{"compound": "SrBiRhO6", "space_group": "P-31c", "method": "r2SCAN meta-GGA", "sizes of spin moments (with spin-orbit coupling, Rh) [μB]": 0.88}
{"compound": "hexagonal Fr3V2Br9", "space_group": "#194", "method": "r2SCAN+U+rVV10", "sizes of spin moments (with spin-orbit coupling, V) [μB]": 1.82, "net spin moment (with spin-orbit coupling) [μB per formula unit]": 4.00}
{"compound": "orthorhombic LiU3O8", "space_group": "#38", "method": "r2SCAN+U", "sizes of spin moments (with spin-orbit coupling, U) [μB]": 0.83}
{"compound": "monoclinic Rb2NpO2Br4", "space_group": "#12", "method": "r2SCAN+rVV10", "sizes of spin moments (with spin-orbit coupling, Np) [μB]": 0.76}